Computed values

Q: What does PET-OMat-S (machine-learned potential) give for Mg1 S3 Y2 (P-3m1)?
A: The elastic stiffness c44 is 56.69 GPa, the Poisson's ratio from the Hill-averaged bulk and shear moduli is 0.279, the longitudinal wave velocity of the polycrystalline aggregate is 5.772 km/s, the aggregate shear-wave velocity V_S is 3.196 km/s and the Debye temperature derived from elastic moduli is 389.2 K.

Task: estimate the PBEsol result for Ag3 Ti2 (I4/mmm).
Answer: elastic stiffness c44 69.47 GPa and largest on-site spin moment 0.521 μB

Task: estimate the PET-MAD-S 1.6 (machine-learned potential) result for Nb2GeAs3 (P-4m2).
Answer: elastic stiffness c44 57.54 GPa, Poisson's ratio from the Hill-averaged bulk and shear moduli 0.256, longitudinal wave velocity of the polycrystalline aggregate 5.079 km/s, aggregate shear-wave velocity V_S 2.910 km/s and Debye temperature derived from elastic moduli 371.6 K

Task: estimate the PBEsol result for Mg1 Te2 Ti1 (P63/mmc).
Answer: elastic stiffness c44 45.05 GPa, Poisson's ratio from the Hill-averaged bulk and shear moduli 0.275, longitudinal wave velocity of the polycrystalline aggregate 4.419 km/s, aggregate shear-wave velocity V_S 2.462 km/s and Debye temperature derived from elastic moduli 286.2 K

Q: What does MACE-MPA-0 (machine-learned potential) give for In6GaAs2Sb5 (R3m)?
A: The elastic stiffness c44 is 15.46 GPa, the Poisson's ratio from the Hill-averaged bulk and shear moduli is 0.314, the Vickers hardness (empirical model) is 2.787 GPa, the longitudinal wave velocity of the polycrystalline aggregate is 3.557 km/s, the aggregate shear-wave velocity V_S is 1.852 km/s and the Debye temperature derived from elastic moduli is 191.5 K.

Q: What does MACE-MPA-0 (machine-learned potential) give for CuNiSn (P-62m)?
A: The elastic stiffness c44 is 17.10 GPa, the Poisson's ratio from the Hill-averaged bulk and shear moduli is 0.429, the longitudinal wave velocity of the polycrystalline aggregate is 3.938 km/s, the aggregate shear-wave velocity V_S is 1.386 km/s and the Debye temperature derived from elastic moduli is 190.0 K.

Q: What does HSE06 give for Cd1 Cr1 O10 Si4 (P4/ncc)?
A: The elastic stiffness c44 is 19.69 GPa, the largest on-site spin moment is 3.277 μB, the Poisson's ratio from the Hill-averaged bulk and shear moduli is 0.349, the longitudinal wave velocity of the polycrystalline aggregate is 6.824 km/s, the aggregate shear-wave velocity V_S is 3.288 km/s and the Debye temperature derived from elastic moduli is 469.9 K.

Q: What does SevenNet-l3i5 (machine-learned potential) give for Cu1 Ge1 P2 (I-42d)?
A: The elastic stiffness c44 is 34.70 GPa, the Poisson's ratio from the Hill-averaged bulk and shear moduli is 0.376, the longitudinal wave velocity of the polycrystalline aggregate is 5.387 km/s, the aggregate shear-wave velocity V_S is 2.406 km/s and the Debye temperature derived from elastic moduli is 302.0 K.